Formula	Space group	Case	Functional	Remark	Segregation energy at the site closest to the fault plane (negative = bound) [eV]
hexagonal ruthenium	P6$_{3}$/mmc	Sn substituting for Ru at the I1 intrinsic stacking fault on (0001)	DFT (r2SCAN)	not checked against measurements; the reference site may not be converged	-0.539